Simulation summary

Task: estimate the PBEsol result for ScCuAl4Ge2 (R-3m, #166) (shear strain of +1.2% between the [0001] and [11-20] directions).
Answer: density of electronic states g(E) within roughly 0.2 eV on either side of the Fermi level 0.200 states/eV per atom, strain energy E_s 0.464 meV per atom and shear component of the stress tensor 0.709 GPa

Q: What does HSE06 give for CoRu3Cu4 (P4mm, #99)?
A: The density of electronic states g(E) within roughly 0.2 eV on either side of the Fermi level is 0.462 states/eV per atom.

Task: estimate the rSCAN result for SrAg6As2 (P4/mmm) (at 3 GPa).
Answer: density of electronic states g(E) within roughly 0.2 eV on either side of the Fermi level 0.319 states/eV per atom

Q: What does TASK give for CaLaRu4Ge4 (P4/mmm, #123)?
A: The density of electronic states g(E) within roughly 0.2 eV on either side of the Fermi level is 0.436 states/eV per atom.

Q: What does HSE03 give for ZrNi4Sb (F-43m)?
A: The density of electronic states g(E) within roughly 0.2 eV on either side of the Fermi level is 0.133 states/eV per atom, the electron spin polarization in an energy window around E_F is -2.17 % and the maximum site-projected spin moment is 0.459 μ_B.

Task: estimate the r2SCAN result for Co7Pd (P-6m2, #187).
Answer: density of electronic states g(E) within roughly 0.2 eV on either side of the Fermi level 0.771 states/eV per atom, electron spin polarization in an energy window around E_F -68.07 % and maximum site-projected spin moment 1.888 μ_B

Task: estimate the AM05 result for Co4PtPd2Ni3 (P4mm, #99) (at 20 GPa).
Answer: density of electronic states g(E) within roughly 0.2 eV on either side of the Fermi level 1.258 states/eV per atom, electron spin polarization in an energy window around E_F -68.21 % and maximum site-projected spin moment 1.746 μ_B

Task: estimate the r2SCAN result for Fe3Ir (P4/mmm, #123) ((001) biaxial strain, ε = +3.6%).
Answer: density of electronic states g(E) within roughly 0.2 eV on either side of the Fermi level 0.472 states/eV per atom, mean Fermi velocity ⟨v_F⟩ 4.227 10⁵ m/s, electron spin polarization in an energy window around E_F -36.61 % and maximum site-projected spin moment 3.188 μ_B

Q: What does optB86b-vdW give for Rb2WClI2Br3 (Fmm2, #42) (+1% uniaxial deformation along [100])?
A: The density of electronic states g(E) within roughly 0.2 eV on either side of the Fermi level is 1.223 states/eV per atom.

Q: What does TPSS give for AgCuBi (I4/mmm, #139) (-1.2% uniaxial deformation along [100])?
A: The density of electronic states g(E) within roughly 0.2 eV on either side of the Fermi level is 0.426 states/eV per atom.

Task: estimate the BEEF-vdW result for RuRhCo6 (Pmm2, #25).
Answer: density of electronic states g(E) within roughly 0.2 eV on either side of the Fermi level 1.146 states/eV per atom, electron spin polarization in an energy window around E_F -12.99 % and maximum site-projected spin moment 1.666 μ_B

Task: estimate the N12 result for Ag9Cu (P4/m, #83) ((100) biaxial strain, ε = -3%).
Answer: density of electronic states g(E) within roughly 0.2 eV on either side of the Fermi level 0.272 states/eV per atom

Q: What does LAK give for TiBi (P63/mmc) (started as NiAs type)?
A: The density of electronic states g(E) within roughly 0.2 eV on either side of the Fermi level is 0.875 states/eV per atom and the mean Fermi velocity ⟨v_F⟩ is 2.397 10⁵ m/s.

Task: estimate the WC result for ReCo3 (P63/mmc, #194) (remark: doubtful).
Answer: density of electronic states g(E) within roughly 0.2 eV on either side of the Fermi level 1.191 states/eV per atom

Q: What does r2SCAN give for Rh5Cu3 (Cmmm, #65)?
A: The density of electronic states g(E) within roughly 0.2 eV on either side of the Fermi level is 1.247 states/eV per atom, the polycrystalline shear modulus in the Voigt-Reuss-Hill approximation is 87.39 GPa, the modulus of elasticity (Hill average) is 232.3 GPa, the Poisson's ratio (Voigt–Reuss–Hill average) is 0.329, the v_L (polycrystal) is 5.534 km s⁻¹ and the aggregate shear-wave velocity V_S is 2.792 km s⁻¹.

Q: What does LDA give for V4AuAsO2 (P-6m2, #187) (at the lattice parameters of Ti4AuAsO2)?
A: The density of electronic states g(E) within roughly 0.2 eV on either side of the Fermi level is 1.124 states/eV per atom.

Q: What does optB86b-vdW give for L12 PdCu3 (Pm-3m)?
A: The density of electronic states g(E) within roughly 0.2 eV on either side of the Fermi level is 0.386 states/eV per atom and the mean Fermi velocity ⟨v_F⟩ is 6.862 10⁵ m/s.

Q: What does r2SCAN give for LaAu2Li2 (I4/mmm, #139) ((001) biaxial strain, ε = -1.6%)?
A: The density of electronic states g(E) within roughly 0.2 eV on either side of the Fermi level is 0.459 states/eV per atom, the strain energy E_s is 3.096 meV per atom and the mean biaxial stress (tension positive) is -1.431 GPa.

Q: What does PBEsol give for GdC2 (C2/c, #15)?
A: The density of electronic states g(E) within roughly 0.2 eV on either side of the Fermi level is 0.316 states/eV per atom, the electron spin polarization in an energy window around E_F is -23.59 %, the polycrystalline shear modulus in the Voigt-Reuss-Hill approximation is 46.94 GPa, the modulus of elasticity (Hill average) is 121.7 GPa, the maximum site-projected spin moment is 6.840 μ_B and the Poisson's ratio (Voigt–Reuss–Hill average) is 0.296.

Q: What does LAK give for hexagonal close-packed Mo?
A: The density of electronic states g(E) within roughly 0.2 eV on either side of the Fermi level is 1.027 states/eV per atom, the mean Fermi velocity ⟨v_F⟩ is 5.594 10⁵ m/s and the E − E_bcc is 508.4 meV per atom.

Q: What does MS-PBEl give for KOsOBr4 (C2/m, #12) (-2.4% uniaxial deformation along [001])?
A: The density of electronic states g(E) within roughly 0.2 eV on either side of the Fermi level is 0.935 states/eV per atom.

Q: What does SG4 give for Nb2CoCu (I4/mmm, #139) (-1.5% uniaxial deformation along [110])?
A: The density of electronic states g(E) within roughly 0.2 eV on either side of the Fermi level is 0.876 states/eV per atom.

Q: What does TM give for Ca2Ir3As4 (P4mm) (remark: doubtful)?
A: The density of electronic states g(E) within roughly 0.2 eV on either side of the Fermi level is 0.402 states/eV per atom.

Task: estimate the SCAN+rVV10 result for Mo3CrN4 (R-3m, #166) (remark: doubtful).
Answer: density of electronic states g(E) within roughly 0.2 eV on either side of the Fermi level 0.475 states/eV per atom and maximum site-projected spin moment 2.703 μ_B